Calculated properties

3C-Ag; DFT-PBEsol; Debye characteristic temperature from elastic data: 236.5 K [experimental value: Debye temperature = 215 K (fcc)]